DFT results

[transition-state theory on ωB97M-V//PBE0-D3(BJ)] gas-phase reaction BH2F → BH + HF (remark: not checked against measurements; the saddle lies below the separated products): common logarithm of the unimolecular rate coefficient in the high-pressure limit (s⁻¹), 200 °C = -38.6, common logarithm of the unimolecular rate coefficient in the high-pressure limit (s⁻¹), 300 °C = -29.3, common logarithm of the unimolecular rate coefficient in the high-pressure limit (s⁻¹), 400 °C = -22.8
[transition-state theory on ωB97M(2)//PBE0-D3(BJ)] gas-phase reaction SiHMe(OEt)2 → SiH2Me(OEt) + MeCHO (remark: not checked against measurements): common logarithm of the unimolecular rate coefficient in the high-pressure limit (s⁻¹), 200 °C = -18.4, common logarithm of the unimolecular rate coefficient in the high-pressure limit (s⁻¹), 300 °C = -12.9, common logarithm of the unimolecular rate coefficient in the high-pressure limit (s⁻¹), 400 °C = -9.0
[transition-state theory on PBE0-D3(BJ)] gas-phase reaction GeCl3(NiPr2) → GeHCl3 + iPrN=CMe2 (remark: not checked against measurements): common logarithm of the unimolecular rate coefficient in the high-pressure limit (s⁻¹), 200 °C = -15.0, common logarithm of the unimolecular rate coefficient in the high-pressure limit (s⁻¹), 300 °C = -10.0, common logarithm of the unimolecular rate coefficient in the high-pressure limit (s⁻¹), 400 °C = -6.6
[transition-state theory on ωB97M-V//PBE0-D3(BJ)] gas-phase reaction V(NiPr2)4 → V(NHiPr)(NiPr2)3 + propene (remark: not checked against measurements): common logarithm of the unimolecular rate coefficient in the high-pressure limit (s⁻¹), 200 °C = -20.1, common logarithm of the unimolecular rate coefficient in the high-pressure limit (s⁻¹), 300 °C = -14.3, common logarithm of the unimolecular rate coefficient in the high-pressure limit (s⁻¹), 400 °C = -10.2
[transition-state theory on r2SCAN-D4//PBE0-D3(BJ)] gas-phase reaction As(OtBu)3 → As(OH)(OtBu)2 + Me2C=CH2 (remark: not checked against measurements): common logarithm of the unimolecular rate coefficient in the high-pressure limit (s⁻¹), 200 °C = -7.4, common logarithm of the unimolecular rate coefficient in the high-pressure limit (s⁻¹), 300 °C = -3.6, common logarithm of the unimolecular rate coefficient in the high-pressure limit (s⁻¹), 400 °C = -1.0
[transition-state theory on ωB97M(2)//PBE0-D3(BJ)] the gas-phase reaction Y(NEt2)3 → YH(NEt2)2 + EtN=CHMe (remark: not checked against measurements; the saddle lies below the separated products): common logarithm of the unimolecular rate coefficient in the high-pressure limit (s⁻¹), 200 °C = 0.7, common logarithm of the unimolecular rate coefficient in the high-pressure limit (s⁻¹), 300 °C = 4.4, common logarithm of the unimolecular rate coefficient in the high-pressure limit (s⁻¹), 400 °C = 6.2
[transition-state theory on PBE0-D3(BJ)] gas-phase reaction Cd(OiPr)2 → Cd(OH)(OiPr) + propene (remark: not checked against measurements): common logarithm of the unimolecular rate coefficient in the high-pressure limit (s⁻¹), 200 °C = -12.4, common logarithm of the unimolecular rate coefficient in the high-pressure limit (s⁻¹), 300 °C = -7.7, common logarithm of the unimolecular rate coefficient in the high-pressure limit (s⁻¹), 400 °C = -4.4
[transition-state theory on PBE0-D3(BJ)] gas-phase reaction GaMe2(NEt2) → GaHMe2 + EtN=CHMe (remark: not checked against measurements): common logarithm of the unimolecular rate coefficient in the high-pressure limit (s⁻¹), 200 °C = -3.1, common logarithm of the unimolecular rate coefficient in the high-pressure limit (s⁻¹), 300 °C = -0.2, common logarithm of the unimolecular rate coefficient in the high-pressure limit (s⁻¹), 400 °C = 1.8
[transition-state theory on PBE0-D3(BJ)//ωB97M-V] the gas-phase reaction PbEt4 → PbHEt3 + C2H4 (remark: not checked against measurements): common logarithm of the unimolecular rate coefficient in the high-pressure limit (s⁻¹), 200 °C = -17.9, common logarithm of the unimolecular rate coefficient in the high-pressure limit (s⁻¹), 300 °C = -12.5, common logarithm of the unimolecular rate coefficient in the high-pressure limit (s⁻¹), 400 °C = -8.7
[transition-state theory on r2SCAN-D4//PBE0-D3(BJ)] the gas-phase reaction ZrCl3(NHiPr) → ZrCl3(NH2) + propene (remark: not checked against measurements): common logarithm of the unimolecular rate coefficient in the high-pressure limit (s⁻¹), 200 °C = -15.3, common logarithm of the unimolecular rate coefficient in the high-pressure limit (s⁻¹), 300 °C = -10.1, common logarithm of the unimolecular rate coefficient in the high-pressure limit (s⁻¹), 400 °C = -6.5
[transition-state theory on ωB97M-V//PBE0-D3(BJ)] gas-phase reaction Y(iPr)3 → YH(iPr)2 + propene (remark: not checked against measurements; the saddle lies below the separated products): common logarithm of the unimolecular rate coefficient in the high-pressure limit (s⁻¹), 200 °C = 5.8, common logarithm of the unimolecular rate coefficient in the high-pressure limit (s⁻¹), 300 °C = 7.0, common logarithm of the unimolecular rate coefficient in the high-pressure limit (s⁻¹), 400 °C = 7.9
[transition-state theory on ωB97M-V//PBE0-D3(BJ)] gas-phase reaction SiH2(NEt2)2 → SiH(NEt2) + HNEt2 (remark: not checked against measurements): common logarithm of the unimolecular rate coefficient in the high-pressure limit (s⁻¹), 200 °C = -18.5, common logarithm of the unimolecular rate coefficient in the high-pressure limit (s⁻¹), 300 °C = -12.9, common logarithm of the unimolecular rate coefficient in the high-pressure limit (s⁻¹), 400 °C = -9.1
[transition-state theory on ωB97M-V//PBE0-D3(BJ)] gas-phase reaction Ti(NHEt)(NMe2)3 → Ti(NH2)(NMe2)3 + C2H4 (remark: not checked against measurements): common logarithm of the unimolecular rate coefficient in the high-pressure limit (s⁻¹), 200 °C = -17.4, common logarithm of the unimolecular rate coefficient in the high-pressure limit (s⁻¹), 300 °C = -12.1, common logarithm of the unimolecular rate coefficient in the high-pressure limit (s⁻¹), 400 °C = -8.3
[transition-state theory on ωB97M-V//PBE0-D3(BJ)] gas-phase reaction SnCl3(OMe) → SnHCl3 + HCHO (remark: not checked against measurements): common logarithm of the unimolecular rate coefficient in the high-pressure limit (s⁻¹), 200 °C = -12.5, common logarithm of the unimolecular rate coefficient in the high-pressure limit (s⁻¹), 300 °C = -8.0, common logarithm of the unimolecular rate coefficient in the high-pressure limit (s⁻¹), 400 °C = -4.8
[transition-state theory on PBE0-D3(BJ)] the gas-phase reaction Ti(iBu)(NMe2)3 → TiH(NMe2)3 + Me2C=CH2 (remark: not checked against measurements): common logarithm of the unimolecular rate coefficient in the high-pressure limit (s⁻¹), 200 °C = -2.5, common logarithm of the unimolecular rate coefficient in the high-pressure limit (s⁻¹), 300 °C = 0.2, common logarithm of the unimolecular rate coefficient in the high-pressure limit (s⁻¹), 400 °C = 2.1
[transition-state theory on CCSD(T)//PBE0-D3(BJ)] gas-phase reaction GeH3(iPr) → GeH2 + C3H8 (remark: not checked against measurements): common logarithm of the unimolecular rate coefficient in the high-pressure limit (s⁻¹), 200 °C = -13.1, common logarithm of the unimolecular rate coefficient in the high-pressure limit (s⁻¹), 300 °C = -8.4, common logarithm of the unimolecular rate coefficient in the high-pressure limit (s⁻¹), 400 °C = -5.1